{"formula": "gaseous WO(NMe2)", "case": "name: (dimethylamido)oxotungsten", "xc": "G0W0@ωB97X-D3(BJ)//ωB97X-D3(BJ)", "remark": "not checked against measurements", "binding energy of occupied level 1 counted down from the HOMO, degenerate levels counted once [eV]": 7.7, "binding energy of occupied level 2 counted down from the HOMO, degenerate levels counted once [eV]": 7.9, "binding energy of occupied level 3 counted down from the HOMO, degenerate levels counted once [eV]": 8.5, "binding energy of occupied level 4 counted down from the HOMO, degenerate levels counted once [eV]": 9.5, "binding energy of occupied level 5 counted down from the HOMO, degenerate levels counted once [eV]": 9.9, "binding energy of occupied level 6 counted down from the HOMO, degenerate levels counted once [eV]": 11.1}